Q: What does r2SCAN give for ScAlSn (space group #63)?
A: The E_f is -0.42 eV/atom.